Relaxed structures from a DFT study of the ligand transfer F* + AlCl2(CH3) → Cl* + AlFCl(CH3), which hands Cl to a top Hf atom (originally bonded to 5 F and 3 O) on fluorinated monoclinic HfO2(-111), with 18.3 F per nm²

They can include metastable forms and reference structures, such as a clean host or a free molecule. Learned potentials proposed many of the starting structures, and made any amorphous part.

A slab (AlCCl2F48H3Hf36O48), relaxed in r2SCAN+rVV10 with the first 48 atoms held:
139
Lattice="11.8704 0 0 -4.9449 11.0328 0 0 0 27.5" pbc="T T F"
F 9.338 1.95 6.002
F 3.736 5.632 6
F -1.868 9.308 6
F 6.496 1.331 6.55
F 0.893 5.012 6.549
F 7.156 8.689 6.55
F 2.478 2.904 6.79
F 8.741 6.584 6.793
F 3.136 10.257 6.793
F -0.059 2.375 6.91
F 6.208 6.051 6.912
F 0.603 9.726 6.913
F 7.902 3.656 7.112
F 2.297 7.333 7.113
F -3.308 11.009 7.113
F 10.588 0.273 7.436
F 4.982 3.952 7.436
F -0.624 7.63 7.437
O 4.238 0.622 7.831
Hf 9.644 2.478 7.787
O -1.368 4.301 7.831
Hf 4.039 6.155 7.787
O 4.898 7.978 7.832
Hf -1.566 9.832 7.786
Hf 6.326 0.195 8.047
Hf 0.721 3.875 8.045
Hf 6.986 7.552 8.046
Hf 3.796 2.488 8.232
Hf -1.809 6.166 8.234
Hf 4.457 9.844 8.233
F 8.348 0.873 8.5
F 2.743 4.551 8.499
F -2.862 8.229 8.502
Hf 0.484 0.349 8.714
Hf 6.749 4.027 8.713
Hf 1.143 7.705 8.713
F 1.806 2.053 8.871
O 5.873 2.157 8.941
F 8.072 5.729 8.873
O 0.267 5.835 8.941
F 2.467 9.407 8.875
O 6.533 9.512 8.942
O -0.677 2.062 9.205
O 5.588 5.74 9.205
O -0.017 9.419 9.206
O 8.494 3.226 9.455
O 2.889 6.904 9.455
O -2.716 10.583 9.456
O 3.812 2.908 10.175
O -1.789 6.595 10.164
O 4.473 10.265 10.191
O 6.619 0.216 10.516
O 0.998 3.88 10.482
O 7.259 7.565 10.488
O 0.206 0.249 10.822
O 6.481 3.92 10.817
O 0.873 7.61 10.816
Hf 5.481 1.981 11.111
Hf -0.092 5.65 11.087
Hf 6.157 9.335 11.13
O 4.204 0.422 11.256
Hf -0.288 2.315 11.295
O -1.403 4.102 11.253
Hf 5.969 5.989 11.284
O 4.872 7.773 11.278
Hf 0.38 9.68 11.307
O 9.627 1.684 11.538
Hf 8.543 3.479 11.483
O 4.021 5.362 11.506
Hf 2.921 7.145 11.512
O -1.565 9.042 11.546
Hf -2.679 10.823 11.514
Hf 2.756 3.809 11.732
Hf -2.854 7.486 11.701
Hf 8.379 0.098 11.752
O 1.766 1.849 11.973
O 8.028 5.524 11.971
O 2.429 9.2 11.999
O 1.633 5.58 12.335
O -3.952 9.259 12.34
O 7.252 1.906 12.379
O -1.179 6.518 12.627
O 4.456 2.878 12.665
O 5.08 10.191 12.717
O -0.246 2.627 13.325
O 5.972 6.173 13.337
O 0.448 10.014 13.343
O 2.625 0.046 13.613
O 8.829 3.687 13.609
O 3.278 7.362 13.589
O -3.234 7.276 13.821
F 0.157 0.089 13.912
O 2.357 3.635 13.854
F 0.789 7.441 13.908
O 3.024 10.957 13.936
Hf 1.476 1.778 14.054
Hf 7.723 5.452 14.061
Hf 2.151 9.093 14.095
F 6.413 3.702 14.179
F -0.128 4.908 14.316
F 6.214 8.514 14.313
F 5.52 1.341 14.45
Hf 7.648 1.933 14.509
Hf -1.184 6.948 14.569
O 9.662 1.503 14.71
Hf 4.374 3.313 14.679
Hf 1.904 5.625 14.734
Hf -3.604 9.245 14.718
Hf 5.183 10.635 14.729
O -1.509 8.842 14.826
O 3.959 5.212 14.963
Hf 4.849 7.001 15.038
Hf -0.722 10.697 15.046
Hf -1.398 3.329 15.054
F -2.372 5.441 15.348
F 3.964 9.085 15.295
F 3.167 1.802 15.372
F 0.293 2.089 15.669
F 6.626 5.887 15.683
F 1.005 9.519 15.686
F 8.383 3.246 15.922
F 2.628 7.149 15.873
F 6.74 10.086 15.944
F 0.147 6.556 16.003
F -2.726 10.634 15.957
F 1.736 4.451 16.216
F 8.268 8.018 16.185
F 7.18 0.986 16.268
F 5.3 3.126 16.345
F 4.592 0.249 16.806
F -1.074 3.805 16.844
F 5.114 7.474 16.842
Cl 9.692 0.126 17.356
Al 7.611 0.678 18.02
H 8.335 3.011 18.677
Cl 1.849 9.893 18.678
H 6.58 2.852 18.774
C 7.525 2.341 18.977
H 7.594 2.19 20.056

A slab (AlCCl2F48H3Hf36O48), relaxed in r2SCAN+rVV10 with the first 48 atoms held:
139
Lattice="11.8704 0 0 -4.9449 11.0328 0 0 0 27.5" pbc="T T F"
F 9.338 1.95 6.002
F 3.736 5.632 6
F -1.868 9.308 6
F 6.496 1.331 6.55
F 0.893 5.012 6.549
F 7.156 8.689 6.55
F 2.478 2.904 6.79
F 8.741 6.584 6.793
F 3.136 10.257 6.793
F -0.059 2.375 6.91
F 6.208 6.051 6.912
F 0.603 9.726 6.913
F 7.902 3.656 7.112
F 2.297 7.333 7.113
F -3.308 11.009 7.113
F 10.588 0.273 7.436
F 4.982 3.952 7.436
F -0.624 7.63 7.437
O 4.238 0.622 7.831
Hf 9.644 2.478 7.787
O -1.368 4.301 7.831
Hf 4.039 6.155 7.787
O 4.898 7.978 7.832
Hf -1.566 9.832 7.786
Hf 6.326 0.195 8.047
Hf 0.721 3.875 8.045
Hf 6.986 7.552 8.046
Hf 3.796 2.488 8.232
Hf -1.809 6.166 8.234
Hf 4.457 9.844 8.233
F 8.348 0.873 8.5
F 2.743 4.551 8.499
F -2.862 8.229 8.502
Hf 0.484 0.349 8.714
Hf 6.749 4.027 8.713
Hf 1.143 7.705 8.713
F 1.806 2.053 8.871
O 5.873 2.157 8.941
F 8.072 5.729 8.873
O 0.267 5.835 8.941
F 2.467 9.407 8.875
O 6.533 9.512 8.942
O -0.677 2.062 9.205
O 5.588 5.74 9.205
O -0.017 9.419 9.206
O 8.494 3.226 9.455
O 2.889 6.904 9.455
O -2.716 10.583 9.456
O 3.811 2.906 10.174
O -1.794 6.596 10.17
O 4.471 10.267 10.176
O 6.606 0.203 10.49
O 0.999 3.878 10.475
O 7.258 7.561 10.476
O 0.211 0.253 10.815
O 6.477 3.924 10.815
O 0.868 7.604 10.814
Hf 5.507 1.972 11.092
Hf -0.104 5.651 11.089
Hf 6.163 9.326 11.09
O -1.395 4.096 11.241
O 4.214 0.42 11.275
Hf -0.296 2.312 11.289
Hf 5.97 5.988 11.295
O 4.87 7.773 11.275
Hf 0.368 9.663 11.3
O 9.632 1.683 11.531
Hf 8.533 3.473 11.51
O 4.023 5.358 11.528
Hf 2.922 7.144 11.512
O -1.581 9.041 11.533
Hf -2.681 10.825 11.515
Hf 8.344 0.126 11.728
Hf 2.737 3.809 11.715
Hf -2.869 7.489 11.713
O 1.753 1.854 11.996
O 8.016 5.535 11.974
O 2.419 9.195 11.99
O 7.256 1.904 12.347
O 1.634 5.574 12.329
O -3.968 9.264 12.331
O 4.442 2.873 12.641
O -1.182 6.536 12.641
O 5.088 10.208 12.65
O -0.266 2.582 13.35
O 5.992 6.211 13.351
O 0.386 9.883 13.354
O 2.656 0.061 13.605
O 8.985 3.797 13.581
O 3.3 7.376 13.611
O -3.246 7.303 13.849
F 0.162 0.072 13.939
O 2.372 3.622 13.856
F 6.472 3.712 13.949
F 0.821 7.384 13.937
O 2.998 10.939 13.857
Hf 1.496 1.761 14.086
Hf 7.759 5.448 14.078
Hf 2.139 9.086 14.093
F 5.484 1.197 14.297
F -0.12 4.891 14.332
F 6.151 8.549 14.298
Hf 4.462 3.28 14.577
Hf -1.171 6.954 14.583
Hf 5.1 10.619 14.582
O 9.593 1.476 14.764
Hf 7.503 1.849 14.771
Hf 1.916 5.572 14.764
Hf -3.706 9.248 14.784
Hf -1.425 3.272 14.992
O 4.007 5.138 14.985
Hf 4.855 6.965 15.044
O -1.615 8.822 14.977
Hf -0.758 10.641 15.035
F 3.247 1.843 15.381
F -2.377 5.519 15.401
F 3.908 9.159 15.376
F 0.324 2.169 15.685
F 6.603 5.784 15.687
F 0.982 9.455 15.694
F 8.398 3.328 15.886
F 2.711 7.054 15.914
F -2.893 10.75 15.904
F 5.814 2.824 16.001
F 0.168 6.55 16.019
F 6.473 10.174 15.985
F 7.373 0.688 16.241
F 1.755 4.432 16.262
F 8.02 8.078 16.254
F 4.522 0.172 16.801
F -0.946 4.054 16.796
F 5.185 7.503 16.817
Cl 10.063 1.448 17.863
Al -1.198 3.435 18.524
H 1.243 2.901 18.94
Cl 9.008 4.615 19.081
C 0.504 3.551 19.415
H 0.894 4.572 19.39
H 0.437 3.256 20.465

A slab (AlCCl2F48H3Hf36O48), relaxed in r2SCAN+rVV10 with the first 48 atoms held:
139
Lattice="11.8704 0 0 -4.9449 11.0328 0 0 0 27.5" pbc="T T F"
F 9.338 1.95 6.002
F 3.736 5.632 6
F -1.868 9.308 6
F 6.496 1.331 6.55
F 0.893 5.012 6.549
F 7.156 8.689 6.55
F 2.478 2.904 6.79
F 8.741 6.584 6.793
F 3.136 10.257 6.793
F -0.059 2.375 6.91
F 6.208 6.051 6.912
F 0.603 9.726 6.913
F 7.902 3.656 7.112
F 2.297 7.333 7.113
F -3.308 11.009 7.113
F 10.588 0.273 7.436
F 4.982 3.952 7.436
F -0.624 7.63 7.437
O 4.238 0.622 7.831
Hf 9.644 2.478 7.787
O -1.368 4.301 7.831
Hf 4.039 6.155 7.787
O 4.898 7.978 7.832
Hf -1.566 9.832 7.786
Hf 6.326 0.195 8.047
Hf 0.721 3.875 8.045
Hf 6.986 7.552 8.046
Hf 3.796 2.488 8.232
Hf -1.809 6.166 8.234
Hf 4.457 9.844 8.233
F 8.348 0.873 8.5
F 2.743 4.551 8.499
F -2.862 8.229 8.502
Hf 0.484 0.349 8.714
Hf 6.749 4.027 8.713
Hf 1.143 7.705 8.713
F 1.806 2.053 8.871
O 5.873 2.157 8.941
F 8.072 5.729 8.873
O 0.267 5.835 8.941
F 2.467 9.407 8.875
O 6.533 9.512 8.942
O -0.677 2.062 9.205
O 5.588 5.74 9.205
O -0.017 9.419 9.206
O 8.494 3.226 9.455
O 2.889 6.904 9.455
O -2.716 10.583 9.456
O 3.804 2.933 10.189
O -1.802 6.577 10.16
O 4.473 10.275 10.171
O 6.582 0.239 10.491
O 0.998 3.826 10.475
O 7.282 7.554 10.468
O 0.216 0.238 10.822
O 6.477 3.929 10.82
O 0.862 7.623 10.798
Hf 5.475 1.998 11.121
Hf -0.062 5.639 11.06
Hf 6.148 9.318 11.096
O 4.884 7.766 11.208
O 4.186 0.429 11.27
Hf -0.295 2.304 11.292
O -1.373 4.09 11.268
Hf 5.989 5.989 11.312
Hf 0.36 9.67 11.289
O 9.63 1.688 11.527
Hf 8.545 3.484 11.51
Hf 2.93 7.155 11.521
O -1.605 9.028 11.52
Hf -2.679 10.803 11.489
O 4.074 5.36 11.583
Hf 8.337 0.135 11.701
Hf -2.862 7.435 11.699
Hf 2.74 3.827 11.759
O 2.387 9.236 11.941
O 1.745 1.821 12.034
O 8.038 5.509 12.019
O 1.687 5.59 12.171
O 7.244 1.936 12.36
O -3.995 9.198 12.38
O -1.131 6.57 12.574
O 5.099 10.233 12.648
O 4.355 2.834 12.71
O 0.37 9.922 13.34
O -0.273 2.513 13.402
O 6.126 6.381 13.365
O 3.472 7.654 13.546
O 9.012 3.748 13.593
O -2.355 10.935 13.596
O 3.002 10.991 13.824
F 6.364 3.793 13.893
O -3.132 7.213 13.909
F 0.917 7.396 13.918
O 2.232 3.56 13.982
Hf 1.482 1.631 14.094
F -0.017 4.972 14.117
Hf 2.13 9.115 14.061
Hf 7.787 5.391 14.173
F -4.833 10.97 14.189
F 5.515 1.216 14.352
Hf -1.037 6.927 14.502
F 6.113 8.771 14.584
Hf -3.553 9.197 14.596
Hf 4.952 10.66 14.599
Hf 7.499 1.989 14.674
Hf 4.364 3.322 14.669
O 3.954 5.223 14.653
O 9.552 1.567 14.821
Hf 4.836 6.996 14.948
Hf -1.295 3.281 15.024
O -1.516 8.782 14.97
Hf -0.723 10.642 15.066
F 3.26 1.67 15.292
Hf 1.827 5.184 15.315
F -2.12 5.401 15.423
F 3.749 9.27 15.482
F 0.293 1.878 15.701
F 8.092 3.658 15.745
F 6.576 5.818 15.708
F 1.006 9.509 15.7
F 2.688 6.898 15.903
F -2.915 10.673 15.889
F 5.716 2.919 16.041
F 0.24 6.529 16.05
F 7.422 0.878 16.208
F 0.35 4.133 16.249
F 7.933 8.282 16.219
F 2.884 3.955 16.453
F 5.772 10.774 16.504
F 5.053 7.473 16.772
F 4.488 0.108 16.865
Cl 10.089 2.69 17.539
Al 10.796 0.576 18.113
H 1.388 1.246 18.17
C 0.743 0.571 18.737
H -3.774 10.601 18.659
Cl 4.23 10.8 19.164
H 0.796 0.867 19.787

A slab (ClF47Hf36O48), relaxed in r2SCAN+rVV10 with the first 48 atoms held:
132
Lattice="11.8704 0 0 -4.9449 11.0328 0 0 0 27.5" pbc="T T F"
F 9.338 1.95 6.002
F 3.736 5.632 6
F -1.868 9.308 6
F 6.496 1.331 6.55
F 0.893 5.012 6.549
F 7.156 8.689 6.55
F 2.478 2.904 6.79
F 8.741 6.584 6.793
F 3.136 10.257 6.793
F -0.059 2.375 6.91
F 6.208 6.051 6.912
F 0.603 9.726 6.913
F 7.902 3.656 7.112
F 2.297 7.333 7.113
F -3.308 11.009 7.113
F 10.588 0.273 7.436
F 4.982 3.952 7.436
F -0.624 7.63 7.437
O 4.238 0.622 7.831
Hf 9.644 2.478 7.787
O -1.368 4.301 7.831
Hf 4.039 6.155 7.787
O 4.898 7.978 7.832
Hf -1.566 9.832 7.786
Hf 6.326 0.195 8.047
Hf 0.721 3.875 8.045
Hf 6.986 7.552 8.046
Hf 3.796 2.488 8.232
Hf -1.809 6.166 8.234
Hf 4.457 9.844 8.233
F 8.348 0.873 8.5
F 2.743 4.551 8.499
F -2.862 8.229 8.502
Hf 0.484 0.349 8.714
Hf 6.749 4.027 8.713
Hf 1.143 7.705 8.713
F 1.806 2.053 8.871
O 5.873 2.157 8.941
F 8.072 5.729 8.873
O 0.267 5.835 8.941
F 2.467 9.407 8.875
O 6.533 9.512 8.942
O -0.677 2.062 9.205
O 5.588 5.74 9.205
O -0.017 9.419 9.206
O 8.494 3.226 9.455
O 2.889 6.904 9.455
O -2.716 10.583 9.456
O 3.808 2.912 10.171
O -1.794 6.585 10.168
O 4.471 10.273 10.171
O 6.6 0.202 10.479
O 0.992 3.874 10.479
O 7.258 7.557 10.471
O 0.209 0.255 10.816
O 6.473 3.925 10.814
O 0.871 7.605 10.815
Hf 5.501 1.972 11.089
Hf -0.099 5.646 11.085
Hf 6.163 9.327 11.086
O 4.21 0.419 11.276
Hf -0.296 2.308 11.314
O -1.389 4.088 11.285
Hf 5.969 5.989 11.289
O 4.869 7.776 11.265
Hf 0.369 9.665 11.301
O 9.634 1.683 11.547
Hf 8.527 3.469 11.513
O 4.022 5.36 11.526
Hf 2.923 7.146 11.51
O -1.576 9.039 11.533
Hf -2.681 10.825 11.513
Hf 8.34 0.128 11.718
Hf 2.736 3.808 11.716
Hf -2.868 7.487 11.703
O 1.754 1.856 11.985
O 8.021 5.528 11.972
O 2.426 9.204 11.986
O 7.245 1.903 12.33
O 1.636 5.572 12.328
O -3.963 9.26 12.313
O 4.426 2.867 12.639
O -1.177 6.527 12.627
O 5.095 10.224 12.639
O 5.989 6.221 13.34
O -0.263 2.529 13.423
O 0.409 9.91 13.352
O 2.641 0.044 13.615
O 8.915 3.742 13.603
O 3.309 7.393 13.597
O -3.247 7.301 13.825
F 0.185 0.029 13.939
O 2.366 3.624 13.878
F 6.435 3.723 13.938
F 0.83 7.402 13.915
O 3.028 10.969 13.856
Hf 1.503 1.755 14.089
Hf 7.741 5.443 14.068
Hf 2.155 9.105 14.09
F 5.499 1.209 14.3
F -0.115 4.886 14.34
F 6.165 8.553 14.283
Hf 4.446 3.295 14.574
Hf -1.162 6.948 14.56
Hf 5.121 10.654 14.57
Hf 7.501 1.881 14.766
Hf 1.922 5.6 14.759
Hf -3.676 9.232 14.752
O -1.58 8.814 14.909
O 9.581 1.482 14.965
O 4.005 5.166 14.966
Hf 4.859 6.99 15.033
Hf -0.742 10.647 15.046
Hf -1.466 3.334 15.068
F 3.293 1.796 15.356
F -2.403 5.537 15.362
F 3.937 9.185 15.361
F 6.593 5.803 15.68
F 0.998 9.461 15.692
F 8.293 3.382 15.906
F 2.706 7.114 15.886
F 5.769 2.855 16.012
F 0.172 6.569 16.001
F 6.446 10.15 15.998
F -2.806 10.629 15.955
F 8.044 8.059 16.228
F 7.342 0.735 16.257
Cl 0.441 1.971 16.262
F 1.8 4.535 16.307
F 4.559 0.157 16.818
F -1.22 4.013 16.824
F 5.165 7.497 16.823

A slab (AlCCl2F48H3Hf36O48), relaxed in r2SCAN+rVV10 with the first 48 atoms held:
139
Lattice="11.8704 0 0 -4.9449 11.0328 0 0 0 27.5" pbc="T T F"
F 9.338 1.95 6.002
F 3.736 5.632 6
F -1.868 9.308 6
F 6.496 1.331 6.55
F 0.893 5.012 6.549
F 7.156 8.689 6.55
F 2.478 2.904 6.79
F 8.741 6.584 6.793
F 3.136 10.257 6.793
F -0.059 2.375 6.91
F 6.208 6.051 6.912
F 0.603 9.726 6.913
F 7.902 3.656 7.112
F 2.297 7.333 7.113
F -3.308 11.009 7.113
F 10.588 0.273 7.436
F 4.982 3.952 7.436
F -0.624 7.63 7.437
O 4.238 0.622 7.831
Hf 9.644 2.478 7.787
O -1.368 4.301 7.831
Hf 4.039 6.155 7.787
O 4.898 7.978 7.832
Hf -1.566 9.832 7.786
Hf 6.326 0.195 8.047
Hf 0.721 3.875 8.045
Hf 6.986 7.552 8.046
Hf 3.796 2.488 8.232
Hf -1.809 6.166 8.234
Hf 4.457 9.844 8.233
F 8.348 0.873 8.5
F 2.743 4.551 8.499
F -2.862 8.229 8.502
Hf 0.484 0.349 8.714
Hf 6.749 4.027 8.713
Hf 1.143 7.705 8.713
F 1.806 2.053 8.871
O 5.873 2.157 8.941
F 8.072 5.729 8.873
O 0.267 5.835 8.941
F 2.467 9.407 8.875
O 6.533 9.512 8.942
O -0.677 2.062 9.205
O 5.588 5.74 9.205
O -0.017 9.419 9.206
O 8.494 3.226 9.455
O 2.889 6.904 9.455
O -2.716 10.583 9.456
O 3.814 2.894 10.177
O -1.783 6.603 10.163
O 4.462 10.252 10.204
O 6.63 0.204 10.537
O 0.992 3.891 10.487
O 7.259 7.579 10.516
O 0.21 0.258 10.819
O 6.476 3.902 10.816
O 0.877 7.617 10.822
Hf 5.501 1.974 11.125
Hf -0.13 5.664 11.127
O -1.421 4.096 11.224
Hf 6.144 9.352 11.158
O 4.208 0.432 11.276
Hf -0.293 2.328 11.287
Hf 5.974 5.991 11.263
O 4.872 7.768 11.301
Hf 0.398 9.683 11.312
O 9.632 1.673 11.535
Hf 8.541 3.452 11.483
O 4.008 5.361 11.473
Hf 2.92 7.145 11.499
O -1.555 9.061 11.515
Hf -2.672 10.839 11.49
Hf 2.766 3.807 11.71
Hf -2.822 7.491 11.703
Hf 8.409 0.066 11.817
O 8.024 5.508 11.929
O 1.76 1.862 11.97
O 2.44 9.172 12.064
O 1.62 5.582 12.346
O 7.256 1.874 12.423
O -3.924 9.305 12.356
O 4.474 2.901 12.67
O -1.228 6.484 12.667
O 5.094 10.185 12.732
O -0.217 2.749 13.319
O 5.934 6.073 13.313
O 0.504 10.084 13.338
O 2.581 0.086 13.626
O 8.804 3.669 13.603
O 3.256 7.28 13.593
O 8.546 7.278 13.759
O 2.38 3.663 13.86
F 0.157 0.129 13.989
Hf 1.455 1.84 14.039
Hf 7.723 5.425 13.993
F 0.7 7.436 13.97
O 3.035 10.91 14.048
Hf 2.137 9.035 14.165
F 6.436 3.683 14.341
F 6.276 8.489 14.282
O -1.47 8.939 14.424
F 5.488 1.365 14.459
Hf 7.699 1.89 14.547
F -0.146 5.055 14.488
O 9.72 1.515 14.597
Hf 1.947 5.687 14.604
Hf -3.533 9.269 14.593
Hf 4.366 3.345 14.693
Hf -1.32 7.015 14.719
Hf 5.226 10.649 14.881
Hf -0.717 10.729 14.947
O 3.957 5.25 15.005
Hf 4.919 6.995 14.988
Hf -1.398 3.362 15.079
F 4.037 8.986 15.217
F 9.405 5.377 15.333
F 3.157 1.785 15.361
F 6.72 6.04 15.65
F 0.307 2.131 15.676
F 0.907 9.583 15.704
F 2.334 7.351 15.772
F 8.484 3.151 15.967
F -2.99 7.888 16.017
F 6.928 9.923 15.962
F -2.525 10.483 16.002
F 1.686 4.68 16.197
F 7.043 1.101 16.338
F -0.261 6.923 16.299
F 5.135 3.126 16.42
F 4.941 7.3 16.846
F 4.688 0.354 16.87
F -1.044 3.84 16.858
Cl 9.636 0.062 17.155
H 2.339 9.226 17.821
Al 6.203 0.547 17.862
C 1.803 9.859 18.529
H 0.926 9.293 18.86
Cl 6.042 2.162 19.171
H 2.449 9.986 19.401

A slab (AlCCl2F48H3Hf36O48), relaxed in r2SCAN+rVV10 with the first 48 atoms held:
139
Lattice="11.8704 0 0 -4.9449 11.0328 0 0 0 27.5" pbc="T T F"
F 9.338 1.95 6.002
F 3.736 5.632 6
F -1.868 9.308 6
F 6.496 1.331 6.55
F 0.893 5.012 6.549
F 7.156 8.689 6.55
F 2.478 2.904 6.79
F 8.741 6.584 6.793
F 3.136 10.257 6.793
F -0.059 2.375 6.91
F 6.208 6.051 6.912
F 0.603 9.726 6.913
F 7.902 3.656 7.112
F 2.297 7.333 7.113
F -3.308 11.009 7.113
F 10.588 0.273 7.436
F 4.982 3.952 7.436
F -0.624 7.63 7.437
O 4.238 0.622 7.831
Hf 9.644 2.478 7.787
O -1.368 4.301 7.831
Hf 4.039 6.155 7.787
O 4.898 7.978 7.832
Hf -1.566 9.832 7.786
Hf 6.326 0.195 8.047
Hf 0.721 3.875 8.045
Hf 6.986 7.552 8.046
Hf 3.796 2.488 8.232
Hf -1.809 6.166 8.234
Hf 4.457 9.844 8.233
F 8.348 0.873 8.5
F 2.743 4.551 8.499
F -2.862 8.229 8.502
Hf 0.484 0.349 8.714
Hf 6.749 4.027 8.713
Hf 1.143 7.705 8.713
F 1.806 2.053 8.871
O 5.873 2.157 8.941
F 8.072 5.729 8.873
O 0.267 5.835 8.941
F 2.467 9.407 8.875
O 6.533 9.512 8.942
O -0.677 2.062 9.205
O 5.588 5.74 9.205
O -0.017 9.419 9.206
O 8.494 3.226 9.455
O 2.889 6.904 9.455
O -2.716 10.583 9.456
O 3.805 2.924 10.182
O -1.79 6.556 10.175
O 4.47 10.259 10.172
O 6.586 0.218 10.475
O 0.998 3.868 10.519
O 7.274 7.566 10.47
O 0.223 0.243 10.809
O 6.479 3.933 10.823
O 0.87 7.601 10.82
Hf 5.468 1.999 11.126
Hf -0.075 5.629 11.104
Hf 6.165 9.33 11.088
O 4.877 7.784 11.248
O 4.194 0.424 11.283
Hf -0.3 2.292 11.302
Hf 5.971 5.994 11.278
Hf 0.358 9.678 11.3
O -1.388 4.085 11.372
O 9.57 1.689 11.463
Hf 8.523 3.481 11.534
O 4.035 5.373 11.512
Hf 2.926 7.143 11.508
O -1.589 9.038 11.545
Hf -2.68 10.831 11.507
Hf 8.336 0.13 11.68
Hf -2.853 7.455 11.695
Hf 2.772 3.797 11.778
O 1.827 1.84 11.993
O 8.011 5.548 12
O 2.397 9.229 11.969
O 7.194 1.888 12.367
O 1.677 5.578 12.351
O -3.995 9.251 12.366
O -1.154 6.531 12.623
O 5.15 10.273 12.646
O 4.457 2.9 12.701
O -0.353 2.083 13.277
O 5.967 6.247 13.353
O 0.404 10.011 13.357
O 8.597 3.665 13.642
O 3.391 7.531 13.55
O -2.436 10.967 13.651
O -3.219 7.253 13.817
O 3.068 11.01 13.849
O 2.255 3.542 13.926
F 0.871 7.409 13.951
Hf 1.346 1.702 14.059
Hf 7.697 5.419 14.116
Hf 2.104 9.132 14.056
F -0.087 4.89 14.301
F 5.438 1.328 14.529
F 6.334 3.684 14.494
F 6.098 8.659 14.464
Hf 7.689 1.968 14.573
Hf -1.152 6.777 14.581
Hf -3.477 9.181 14.578
Hf 5.038 10.619 14.594
F -4.766 10.924 14.614
Hf 4.278 3.224 14.764
O 3.934 5.182 14.764
Hf 1.831 5.491 14.84
Hf 4.789 6.97 14.948
O -1.459 8.716 14.88
O 9.659 1.462 15.11
Hf -0.738 10.647 15.151
F 3.106 1.652 15.401
F 3.79 9.192 15.378
F 9.326 5.601 15.47
F 6.523 5.94 15.72
F 1.031 9.527 15.71
F 0.308 2.176 15.89
F 2.782 7.007 15.894
F 0.263 6.517 16.025
F -2.694 10.468 16.03
F 7.236 1.108 16.219
F 8.452 3.323 16.224
F 7.871 8.288 16.19
F 1.899 4.363 16.36
Hf 10.334 2.69 16.643
F 4.921 3.224 16.554
F 5.675 10.257 16.591
F 4.569 0.118 16.923
F 5.169 7.685 16.872
F -0.922 4.414 17.057
Al 5.325 9.111 17.953
Cl 3.339 9.509 18.52
Cl 10.213 1.618 18.662
H 7.752 9.156 18.676
C 6.795 9.007 19.179
H 6.832 8.031 19.669
H 6.706 9.757 19.967

A slab (ClF47Hf36O48), relaxed in r2SCAN+rVV10 with the first 48 atoms held:
132
Lattice="11.8704 0 0 -4.9449 11.0328 0 0 0 27.5" pbc="T T F"
F 9.338 1.95 6.002
F 3.736 5.632 6
F -1.868 9.308 6
F 6.496 1.331 6.55
F 0.893 5.012 6.549
F 7.156 8.689 6.55
F 2.478 2.904 6.79
F 8.741 6.584 6.793
F 3.136 10.257 6.793
F -0.059 2.375 6.91
F 6.208 6.051 6.912
F 0.603 9.726 6.913
F 7.902 3.656 7.112
F 2.297 7.333 7.113
F -3.308 11.009 7.113
F 10.588 0.273 7.436
F 4.982 3.952 7.436
F -0.624 7.63 7.437
O 4.238 0.622 7.831
Hf 9.644 2.478 7.787
O -1.368 4.301 7.831
Hf 4.039 6.155 7.787
O 4.898 7.978 7.832
Hf -1.566 9.832 7.786
Hf 6.326 0.195 8.047
Hf 0.721 3.875 8.045
Hf 6.986 7.552 8.046
Hf 3.796 2.488 8.232
Hf -1.809 6.166 8.234
Hf 4.457 9.844 8.233
F 8.348 0.873 8.5
F 2.743 4.551 8.499
F -2.862 8.229 8.502
Hf 0.484 0.349 8.714
Hf 6.749 4.027 8.713
Hf 1.143 7.705 8.713
F 1.806 2.053 8.871
O 5.873 2.157 8.941
F 8.072 5.729 8.873
O 0.267 5.835 8.941
F 2.467 9.407 8.875
O 6.533 9.512 8.942
O -0.677 2.062 9.205
O 5.588 5.74 9.205
O -0.017 9.419 9.206
O 8.494 3.226 9.455
O 2.889 6.904 9.455
O -2.716 10.583 9.456
O 3.813 2.915 10.18
O -1.776 6.605 10.166
O 4.474 10.28 10.193
O 6.618 0.198 10.522
O 1.002 3.884 10.504
O 7.283 7.59 10.514
O 0.223 0.256 10.786
O 6.471 3.92 10.816
O 0.878 7.618 10.818
Hf 5.496 1.988 11.131
Hf -0.123 5.64 11.126
Hf 6.154 9.342 11.129
O -1.428 4.082 11.167
O 4.865 7.765 11.196
O 4.194 0.438 11.29
Hf -0.302 2.318 11.345
Hf 5.979 6.003 11.262
Hf 0.391 9.677 11.279
Hf 8.533 3.469 11.491
O 4.034 5.367 11.544
Hf 2.929 7.156 11.494
O -1.566 9.077 11.504
Hf -2.696 10.859 11.482
O 9.641 1.665 11.616
Hf 2.759 3.803 11.734
Hf -2.81 7.487 11.704
Hf 8.378 0.072 11.787
O 8.018 5.523 11.937
O 1.766 1.882 12.007
O 2.437 9.176 12.061
O 7.241 1.902 12.387
O 1.64 5.592 12.353
O -3.938 9.318 12.397
O 4.456 2.878 12.686
O -1.205 6.462 12.667
O 5.057 10.032 12.705
F -0.146 0.605 13.308
O -0.178 3.026 13.33
O 6.034 6.328 13.309
O 0.581 10.182 13.287
O 8.846 3.745 13.58
O 3.286 7.323 13.587
O 2.508 0.071 13.66
O -3.265 7.315 13.774
O 2.388 3.673 13.92
F 0.751 7.525 13.909
Hf 7.755 5.476 14.02
O 3.134 10.99 13.969
Hf 1.359 1.862 14.086
Hf 2.187 9.105 14.177
F 6.403 3.78 14.266
O -1.374 8.975 14.255
F 5.522 1.443 14.504
Hf 7.711 1.965 14.6
F -0.06 5.214 14.625
Hf 2.03 5.756 14.58
Hf -3.359 9.313 14.571
Hf 4.359 3.38 14.703
Hf -1.236 7.071 14.705
F 6.456 8.742 14.732
Hf 5.292 10.779 14.678
O 9.748 1.641 14.774
Hf -0.653 10.796 14.779
O 4.045 5.32 14.927
Hf 4.972 7.092 14.975
Hf -1.398 3.508 15.088
F 4.098 9.058 15.095
F 3.191 1.729 15.336
F -2.42 5.487 15.332
F -4.422 10.918 15.354
F 0.344 2.409 15.717
F 6.745 6.097 15.666
F 2.317 7.504 15.731
F 0.914 9.819 15.716
F 8.392 3.399 15.914
F -2.872 7.983 16.019
F -2.081 10.368 16.135
F 7.244 1.116 16.231
F 1.842 4.858 16.248
F -0.234 7.174 16.314
F 5.091 3.139 16.445
F 4.872 7.275 16.844
F -1.125 3.966 16.895
Cl 5.148 10.7 17.042
